Calculations on a (100)-oriented VCoNi2Si5 surface (#44) (film thickness 5.7 Å) with r2SCAN+rVV10 yield a mean density of states in a window of roughly ±0.2 eV centred on E_F of 0.438 states/eV per atom. Calculations on Ir3Rh (I4/mmm) with DFT (PBEsol) yield a mean density of states in a window of roughly ±0.2 eV centred on E_F of 0.990 states/eV per atom. Calculations on a (110) thin film of W2IrRh (about 8 Å thick, with copper in place of the outermost rhodium) with DFT (PBEsol) yield a mean density of states in a window of roughly ±0.2 eV centred on E_F of 0.839 states/eV per atom. With HISS, we obtain for a (001)-oriented Sr8Ca surface (#139) (film thickness 5.9 Å) (remark: doubtful) a mean density of states in a window of roughly ±0.2 eV centred on E_F of 1.112 states/eV per atom. Calculations on the (10-10) surface of RhAl2 (P-62m) (18.4 Å film) with DFT (r2SCAN) yield a mean density of states in a window of roughly ±0.2 eV centred on E_F of 0.349 states/eV per atom. With DFT-LDA, we obtain for the (001) surface of Ca2RhN2 (I4/mmm) (18.4 Å film) a mean density of states in a window of roughly ±0.2 eV centred on E_F of 0.732 states/eV per atom. With BLYP, we obtain for a (100) thin film of ZrAu2 (about 7 Å thick, with copper in place of the outermost gold) a mean density of states in a window of roughly ±0.2 eV centred on E_F of 0.821 states/eV per atom and a maximum local spin moment of 0.000 Bohr magnetons. With DFT (PBEsol), we obtain for the (11-20) surface of BaIrIn2 (R3m) (7.0 Å film) a mean density of states in a window of roughly ±0.2 eV centred on E_F of 0.455 states/eV per atom. With DFT (PBEsol), we obtain for a (100)-oriented Sr2Pd surface (#140) (film thickness 3.7 Å) a mean density of states in a window of roughly ±0.2 eV centred on E_F of 0.759 states/eV per atom. Calculations on a (010)-oriented Au4Al surface (#65) (film thickness 4.9 Å) with DFT (PBEsol) yield a mean density of states in a window of roughly ±0.2 eV centred on E_F of 0.330 states/eV per atom. With hybrid DFT (HSE06), we obtain for the (010) surface of Ni3AgSn2Bi (Cm) (6.3 Å film) a mean density of states in a window of roughly ±0.2 eV centred on E_F of 0.413 states/eV per atom. Calculations on Hf2TiTe6 (#148) with DFT (PBEsol) yield a mean density of states in a window of roughly ±0.2 eV centred on E_F of 0.419 states/eV per atom. Calculations on a (100)-oriented LaRhNiSnSb surface (#129) (film thickness 6.6 Å) with hybrid DFT (HSE06) (remark: doubtful) yield a mean density of states in a window of roughly ±0.2 eV centred on E_F of 0.439 states/eV per atom. Calculations on the (010) surface of La2GaAl5 (Amm2) (9.9 Å film) with r2SCAN+SOC (remark: doubtful) yield a mean density of states in a window of roughly ±0.2 eV centred on E_F of 0.560 states/eV per atom. With DFT (PBEsol), we obtain for a (001)-oriented Rh2In9 surface (#14) (film thickness 14.5 Å) a mean density of states in a window of roughly ±0.2 eV centred on E_F of 0.381 states/eV per atom. With DFT (r2SCAN), we obtain for a (100)-oriented Ti3Au4Al surface (#139) (film thickness 6.6 Å) a mean density of states in a window of roughly ±0.2 eV centred on E_F of 0.691 states/eV per atom, a spin polarization ratio near the Fermi energy of 35.58 % and a maximum local spin moment of 1.077 Bohr magnetons. Calculations on the (10-11) surface of RuRh (P-3m1) (9.0 Å film) with vdW-DF2 yield a mean density of states in a window of roughly ±0.2 eV centred on E_F of 1.425 states/eV per atom. Calculations on a (10-10)-oriented ScAgSn surface (#186) (film thickness 11.8 Å) with DFT-LDA yield a mean density of states in a window of roughly ±0.2 eV centred on E_F of 0.574 states/eV per atom. Calculations on the (110) surface of La3Cu2Zn (P4/mmm) (10.3 Å film) with vdW-DF3-opt2 yield a mean density of states in a window of roughly ±0.2 eV centred on E_F of 1.117 states/eV per atom. With DFT (PBEsol), we obtain for a (010)-oriented Rh3Zn2Al surface (#65) (film thickness 12.6 Å) a mean density of states in a window of roughly ±0.2 eV centred on E_F of 0.464 states/eV per atom. With r2SCAN+D3(BJ), we obtain for a (10-10)-oriented PdCu3 surface (#194) (film thickness 9.0 Å) a mean density of states in a window of roughly ±0.2 eV centred on E_F of 0.260 states/eV per atom. Calculations on a (111)-oriented Y6Al2O surface (#225) (film thickness 10.9 Å) with DFT (r2SCAN) yield a mean density of states in a window of roughly ±0.2 eV centred on E_F of 1.131 states/eV per atom. Calculations on a (100)-oriented Sc2Co2Si surface (#71) (film thickness 7.5 Å) with DFT (r2SCAN) yield a mean density of states in a window of roughly ±0.2 eV centred on E_F of 0.885 states/eV per atom. With DFT (r2SCAN), we obtain for a (11-20)-oriented RuCo2Ni surface (#187) (film thickness 7.7 Å) a mean density of states in a window of roughly ±0.2 eV centred on E_F of 0.973 states/eV per atom, a spin polarization ratio near the Fermi energy of -35.72 % and a maximum local spin moment of 2.149 Bohr magnetons.